First-principles data

Formula & System & Method & Remark & Result \\
\hline
the reaction CH3CH2CH* → CH3CH2C* + H* on Rh(211) & - & RPBE//rev-vdW-DF2 & not checked against measurements & ΔE$_{r}$ (each adsorbed species calculated separately) -0.48 eV \\
a-MoO$_{3}$ with 4.1 OH/nm² (Mo native oxide model) & reaction O-H* + Ru(tmm)(CO)3 → O-Ru(CO)3(tmm·H)* (Ru(tmm)(CO)3 = tricarbonyl(trimethylenemethane)ruthenium) at a full inhibitor layer of acetic acid (bound by AcOH + OH* → C2H3O2* + H2O; 4.1 per nm²), less one molecule per cell,, 1.46 nm² cell & rev-vdW-DF2//r2SCAN+rVV10 & not checked against measurements; a structure isn't fully relaxed; one patch of a glass that a learned potential made; the reference layer relaxed to a lower form & final-state energy with products adsorbed, relative to reactants at infinite separation -0.48 eV \\
Hf$_{2}$Si$_{2}$O$_{5}$N$_{2}$ in the amorphous state & reaction Hf-O + HF → Hf-F + H-O of one molecule with one Hf-O bond, at one 1.96 Å bond picked for a low product, with the attacked Hf bonded to 6 O, and the leaving O to 2 Hf at an angle of 147° to the bond & rev-vdW-DF2 on r2SCAN+rVV10 geometries & the same calculation in r2SCAN+rVV10 missed its lab check on reaction energies; a learned potential made the glass; other bonds change too; the search is unsure in glasses with a metal; the molecule splits at another bond first; the attacked bond doesn't fully break & ΔE$_{rxn}$ (vs. free molecule + empty glass, negative = favourable) -2.45 eV \\
elementary step C$_{2}$H$_{5}$* + * → CH$_{3}$* + CH$_{2}$* on Mo(111) & - & r2SCAN+rVV10//rev-vdW-DF2 & not checked against measurements & ΔE$_{r}$ (each adsorbed species calculated separately) -0.12 eV \\
clean (111) facet of Cu & reaction MoO2Cl2 → MoO2Cl* + Cl* at a full inhibitor layer of butanethiol (bound by BuSH → C4H9S* + ½ H2; 6.1 per nm²), less one molecule per cell,, 1.48 nm² cell & rev-vdW-DF2//r2SCAN+rVV10 & not checked against measurements; the inhibitors move aside, over an unknown barrier & final-state energy with products adsorbed, relative to reactants at infinite separation -0.70 eV \\
SiH$_{2}$N(CH$_{3}$)$_{2}$* dissociation to N(CH$_{3}$)$_{2}$* + SiH$_{2}$* on Mo$_{5}$Si$_{3}$(110)-Si & - & RPBE//rev-vdW-DF2 & not checked against measurements & ΔE$_{r}$ (each adsorbed species calculated separately) 0.16 eV \\
reaction Ru(tmm)(CO)2* → Ru(tmm)(CO)* + CO* on Ru(10-15) & tmm: trimethylenemethane & RPBE//rev-vdW-DF2 & this method puts whole depositions too far uphill & ΔE$_{r}$ (each adsorbed species calculated separately) -0.42 eV \\
SiC* dissociation to C* and Si* on the Al/Rh termination of RhAl(110) & - & rev-vdW-DF2 & not checked against measurements & ΔE$_{r}$ (each adsorbed species calculated separately) 0.34 eV \\
the reaction SiBrI2* → SiI2* + Br* on Si-terminated NbSi2(10-12) & - & rev-vdW-DF2 & not checked against measurements; the surface itself rearranges & ΔE$_{r}$ (each adsorbed species calculated separately) -0.50 eV \\
amorphous Al2O3 with 7.2 OH per nm² & reaction WF6 → WF5* + F* at a full inhibitor layer of bis(dimethylamino)dimethylsilane (bound by SiMe2(NMe2)2 + H* → SiC4H12N* + C2H7N; 1.8 per nm²), 1.11 nm² cell & optB88-vdW//r2SCAN+rVV10 & not checked against measurements; a product has no bond to the surface, and might desorb; a surface atom is drawn up, over an unknown barrier; one patch of a glass that a learned potential made; other bonds change too; the slab has a lower form & final-state energy with products adsorbed, relative to reactants at infinite separation -2.27 eV \\
amorphous SiO$_{2}$ film surface with an areal OH density of 4.1/nm² & reaction O-H* + SiMe3(NHSiMe3) → O-SiMe3* + SiMe3(NH2) (SiMe3(NHSiMe3) = hexamethyldisilazane), 1.45 nm² cell & rev-vdW-DF2//r2SCAN+rVV10 & not checked against measurements; one patch of a glass that a learned potential made; the reference surface relaxed to a lower form; the slab has a lower form & final-state energy with products adsorbed, relative to reactants at infinite separation -1.32 eV; reaction energy from the separated reactants to the separated products -0.74 eV; gaseous product desorption energy 0.59 eV \\
P-doped silica glass (PSG, atomic P/Si = 1/8, Si$_{32}$P$_{4}$O$_{74}$ supercell) & reaction Si-O + H2O → Si-OH + H-O of one molecule with one Si-O bond, at one 1.62 Å bond picked as typical, with the attacked Si bonded to 4 O, and the leaving O to 2 Si at an angle of 148° to the bond & r2SCAN on r2SCAN+rVV10 geometries & the same calculation in r2SCAN+rVV10 missed its lab check on reaction energies; the glass is a bond-switching model & ΔE$_{rxn}$ (vs. free molecule + empty glass, negative = favourable) 0.62 eV \\
amorphous HfO$_{2}$ film surface with an areal OH density of 6.7/nm² & reaction O-H* + Hf(NMe2)4 → O-Hf(NMe2)3* + HNMe2 (Hf(NMe2)4 = tetrakis(dimethylamido)hafnium) at a full inhibitor layer of trichloro(propyl)silane (bound by Si(nPr)Cl3 + H* → SiC3H7Cl2* + HCl; 2.5 per nm²), 1.19 nm² cell & HSE06-D3(BJ)//r2SCAN+rVV10 & not checked against measurements; a surface atom is drawn up, over an unknown barrier; one patch of a glass that a learned potential made; other bonds change too & final-state energy with products adsorbed, relative to reactants at infinite separation -0.66 eV \\
the reaction SiH3Cl* → SiH3* + Cl* on Co/Si-terminated CoSi2(110) & - & optB88-vdW//rev-vdW-DF2 & not checked against measurements & ΔE$_{r}$ (each adsorbed species calculated separately) -0.81 eV \\
reaction Sc(C2H4)Cp2* → ScCp2* + C2H4* on Al/Sc-terminated Al3Sc(111) & - & r2SCAN+rVV10//rev-vdW-DF2 & this method puts whole depositions too far uphill & ΔE$_{r}$ (each adsorbed species calculated separately) -0.43 eV \\
Si(100)-(2×1), with one OH and one H on each dimer, and every OH on the same side of the row & reaction O-H* + O-HfCl3* → (O)2HfCl2* + HCl (later ligand exchange; following O-H* + HfCl4 → O-HfCl3* + HCl; the grafted Hf is bonded to one O and one OH of the surface), 1.18 nm² cell & rev-vdW-DF2//r2SCAN+rVV10 & not checked against measurements & reaction energy to the separated products 0.69 eV; reaction energy, final state = products on the surface before desorption 0.27 eV; ΔE$_{des}$ of the gaseous product 0.42 eV \\